Computed values

When Cu2MgSnTe4 (I-42m, #121) is calculated with r2SCAN with spin-orbit coupling, the overall uniaxial spin fraction at the valence band maximum in r²SCAN is 50 %, the r2SCAN spin splitting at the conduction band minimum is 0.000 meV, the CBM k-linear spin-splitting strength (r2SCAN+SOC) is 0.30 eV Å, the Rashba-like share of the spin pattern at the bottom of the conduction band (r2SCAN meta-GGA) is 0.00 %, the uniaxial spin fraction at the CB edge (r2SCAN) is 50 % and the r2SCAN overall share of conduction-band-edge spins along a single axis is 50 %.

When Hg2CdS3 (Cc) is calculated with r2SCAN with spin-orbit coupling, the overall uniaxial spin fraction at the valence band maximum in r²SCAN is 52 %, the r2SCAN spin splitting at the conduction band minimum is 0.000 meV, the CBM k-linear spin-splitting strength (r2SCAN+SOC) is 0.07 eV Å, the Rashba-like share of the spin pattern at the bottom of the conduction band (r2SCAN meta-GGA) is 59 %, the uniaxial spin fraction at the CB edge (r2SCAN) is 68 % and the r2SCAN overall share of conduction-band-edge spins along a single axis is 68 %.

When Cd2HgSe3 (Cc, #9) is calculated with r2SCAN with spin-orbit coupling, the overall uniaxial spin fraction at the valence band maximum in r²SCAN is 74 %, the r2SCAN spin splitting at the conduction band minimum is 0.000 meV, the CBM k-linear spin-splitting strength (r2SCAN+SOC) is 0.05 eV Å, the Rashba-like share of the spin pattern at the bottom of the conduction band (r2SCAN meta-GGA) is 7 %, the uniaxial spin fraction at the CB edge (r2SCAN) is 71 % and the r2SCAN overall share of conduction-band-edge spins along a single axis is 71 %.

We ran r2SCAN with spin-orbit coupling on ordered MgSnSb1.5P0.5 (C2, #5) and found that its overall uniaxial spin fraction at the valence band maximum in r²SCAN is 86 %, its r2SCAN spin splitting at the conduction band minimum is 13 meV, its CBM k-linear spin-splitting strength (r2SCAN+SOC) is 0.67 eV Å, its Rashba-like share of the spin pattern at the bottom of the conduction band (r2SCAN meta-GGA) is 79 %, its uniaxial spin fraction at the CB edge (r2SCAN) is 77 % and its r2SCAN overall share of conduction-band-edge spins along a single axis is 77 %.

We ran r2SCAN with spin-orbit coupling on BeHgSe2 (I-42d, #122) and found that its overall uniaxial spin fraction at the valence band maximum in r²SCAN is 50 %, its r2SCAN spin splitting at the conduction band minimum is 0.000 meV, its CBM k-linear spin-splitting strength (r2SCAN+SOC) is 0.03 eV Å, its Rashba-like share of the spin pattern at the bottom of the conduction band (r2SCAN meta-GGA) is 0.00 % and its valley splitting Δv of the valence band edge at the r²SCAN level is 0.000 meV.

We ran r2SCAN with spin-orbit coupling on AgInSeTe (I2_12_12_1, #24) and found that its overall uniaxial spin fraction at the valence band maximum in r²SCAN is 91 %, its r2SCAN spin splitting at the conduction band minimum is 0.000 meV, its CBM k-linear spin-splitting strength (r2SCAN+SOC) is 0.11 eV Å, its Rashba-like share of the spin pattern at the bottom of the conduction band (r2SCAN meta-GGA) is 0.00 %, its uniaxial spin fraction at the CB edge (r2SCAN) is 73 % and its r2SCAN overall share of conduction-band-edge spins along a single axis is 73 %.